Simulation summary

Compound & Symmetry & Method & Remark & Result \\
\hline
monoclinic C$_{12}$H$_{8}$N$_{4}$Nd$_{2}$O$_{14}$ & C2/c & HSE06 & 4f levels left out & theoretical bandgap in the monolayer limit 4.60 eV \\
monoclinic CsPCl$_{4}$ & C2/m & HSE06 & - & theoretical bandgap in the monolayer limit 4.69 eV \\
RaPb2I6 & C2/m & r2SCAN+rVV10 & - & theoretical bandgap in the monolayer limit 3.18 eV; theoretical monolayer direct band gap 3.34 eV; theoretical single-layer band gap including spin-orbit interaction 2.44 eV \\
Zr(NH3)F4 & P-1 & HSE06 & - & theoretical bandgap in the monolayer limit 7.23 eV \\
monoclinic indium gallium fluoride InGaF$_{4}$ & C2/c & r2SCAN+rVV10 & - & theoretical bandgap in the monolayer limit 3.88 eV \\
hexagonal molybdenum ditelluride & P-6m2 & r2SCAN+rVV10 & - & theoretical bandgap in the monolayer limit 1.17 eV; theoretical single-layer band gap including spin-orbit interaction 1.04 eV \\
monoclinic tantalum rhodium telluride TaRhTe$_{2}$ & P2$_{1}$/c & HSE06 & - & theoretical bandgap in the monolayer limit 0.42 eV \\
monoclinic antimony selenide & P2$_{1}$/c & r2SCAN+rVV10 & - & theoretical bandgap in the monolayer limit 1.75 eV; theoretical monolayer direct band gap 1.85 eV; theoretical single-layer band gap including spin-orbit interaction 1.71 eV \\
NaSbI4 & C2/m & r2SCAN+rVV10 & - & theoretical bandgap in the monolayer limit 2.03 eV; theoretical monolayer direct band gap 2.11 eV; theoretical single-layer band gap including spin-orbit interaction 1.76 eV \\
triclinic C$_{30}$H$_{26}$Co$_{3}$O$_{16}$ & P-1 & HSE06 & - & theoretical bandgap in the monolayer limit 2.96 eV \\
monoclinic Sb$_{2}$OTe$_{2}$ & C2/m & r2SCAN+rVV10 & - & theoretical bandgap in the monolayer limit 1.02 eV; theoretical monolayer direct band gap 1.14 eV; theoretical single-layer band gap including spin-orbit interaction 0.94 eV \\
NiO2 & P63mc & HSE06 & - & theoretical bandgap in the monolayer limit 3.24 eV \\
C14H12CoF2O6 & P21/c & HSE06 & - & theoretical bandgap in the monolayer limit 4.25 eV \\
triclinic PdTeI$_{2}$ & P-1 & r2SCAN+rVV10 & - & theoretical bandgap in the monolayer limit 0.70 eV; theoretical monolayer direct band gap 0.95 eV; theoretical single-layer band gap including spin-orbit interaction 0.64 eV \\
rhombohedral Ba-Rh-Cu compound Ba$_{2}$RhCu & R3m & r2SCAN+rVV10 & - & theoretical bandgap in the monolayer limit 0.00 eV \\
tetragonal CaBiS$_{2}$F & P4/nmm & HSE06 & - & theoretical bandgap in the monolayer limit 1.16 eV \\
monoclinic TlNbOI$_{4}$ & C2 & HSE06 & - & theoretical bandgap in the monolayer limit 1.20 eV \\
rhombohedral silver osmium bromide Ag$_{2}$OsBr$_{6}$ & R-3 & HSE06 & - & theoretical bandgap in the monolayer limit 1.34 eV \\
triclinic scandium thiophosphate & P-1 & HSE06 & - & theoretical bandgap in the monolayer limit 3.00 eV \\
orthorhombic GePS & Pnna & HSE06 & - & theoretical bandgap in the monolayer limit 2.97 eV \\
monoclinic chromium vanadium sulfide CrV$_{2}$S$_{6}$ & P2/c & HSE06 & - & theoretical bandgap in the monolayer limit 0.81 eV \\
orthorhombic zirconium tin sulfide ZrSnS$_{4}$ & Pmn2$_{1}$ & HSE06 & - & theoretical bandgap in the monolayer limit 1.16 eV \\
monoclinic GdI$_{2}$Br & C2/m & HSE06 & - & theoretical bandgap in the monolayer limit 4.10 eV \\
Ag2ThBr8 (silver thorium bromide) & C2/m & HSE06 & - & theoretical bandgap in the monolayer limit 2.80 eV \\
rhombohedral BaAgSeI & R-3m & HSE06 & - & theoretical bandgap in the monolayer limit 2.55 eV \\
triclinic calcium bismuth oxide Ca$_{2}$Bi$_{10}$O$_{17}$ & P1 & HSE06 & - & theoretical bandgap in the monolayer limit 3.90 eV \\
trigonal LaH$_{2}$I & P-3m1 & HSE06 & - & theoretical bandgap in the monolayer limit 3.04 eV \\
trigonal magnesium cadmium bromide Mg$_{2}$CdBr$_{6}$ & P-31m & HSE06 & - & theoretical bandgap in the monolayer limit 5.19 eV \\
monoclinic SiTeS & P2$_{1}$/c & HSE06 & - & theoretical bandgap in the monolayer limit 2.90 eV \\
triclinic CaSb$_{2}$F$_{12}$ & P-1 & HSE06 & - & theoretical bandgap in the monolayer limit 7.75 eV \\
InTaSe4 & C2/m & HSE06 & - & theoretical bandgap in the monolayer limit 0.30 eV \\
rhombohedral lithium zirconium chloride & R-3 & HSE06 & - & theoretical bandgap in the monolayer limit 5.08 eV \\